Computed values

According to DD-PBE0 on HSE06 geometries, N on O's site next to Ta on Zr's site in monoclinic ZrO2 [P21/c] (charge -1, spin 1/2, on the O site with 4 Zr at a mean 2.21 Å, about C1 symmetry) has a net spin on all the N atoms of 0.03 electrons, a net spin on all the O atoms of 0.22 electrons, a net spin on all the Ta atoms of 0.57 electrons and a net spin on all the Zr atoms of 0.18 electrons.
At the r2SCAN+rVV10 level, the short-circuited Ru(0001)/Pca2_1-Hf₀.₅Zr₀.₅O₂(111)/Ru(0001) heterostructure (6 cation planes thick, ordered alloy, hcp Ru strained to fit the film, abrupt single-domain model, polarization counted from cubic fluorite, with Mg in place of all the outermost cations and 1 O removed for each outermost cation at its top interface, polarized toward the top interface) (remark: not checked against measurements) shows an out-of-plane zero-field polarization of the structure in the film's middle (counted from cubic fluorite) of 34.4 μC/cm², an electric displacement field in the film's middle of 36.1 μC/cm², an out-of-plane strain in the film's middle (relative to the bulk at the same in-plane lattice) of 0.6 % and a mean out-of-plane polar cation-anion offset in the bulk of 0.17 Å.
According to r²SCAN, an In atom (bonded to 5 O; to 6 O without the defect; 3.59 Å from the defect) at an O vacancy with one H 3.5 Å away (charge -1; as H on metal; the missing O was bonded to 1 Ga and 3 Zn; the metals nearest to the vacant site are Zn at 1.5 Å, Ga at 1.7 Å, Zn at 2.0 Å, In at 3.3 Å and Ga at 3.5 Å) in a-In–Ga–Zn–O with cation ratio In:Ga:Zn = 3:2:1 (remark: not checked against measurements; a learned potential made the glass; metals trap two of the electrons, and in HSE06 such forms are almost never as stable as charge +1; without the cell's charged background, about 0.2 eV higher per unit of positive charge; with the core hole its sign may differ) has an initial-state In 1s binding-energy shift (relative to its element's mean in the defect-free film) of 0.17 eV and an initial-state In 1s binding-energy shift (relative to the same atom without the defect) of 0.02 eV.
At the r²SCAN level, V₂AlC [P6₃/mmc] (MAX-phase structure under uniaxial tensile stress along [0001], lateral and shear stresses relaxed to zero) shows a true tensile stress (at 1% tensile strain) of 2.93 GPa, a true tensile stress (at 2.5% tensile strain) of 7.27 GPa, a true tensile stress (at 5% tensile strain) of 14.1 GPa, a true tensile stress (at 7.5% tensile strain) of 20.3 GPa, a true tensile stress (at 10% tensile strain) of 25.4 GPa and a true tensile stress (at 12.5% tensile strain) of 29.4 GPa.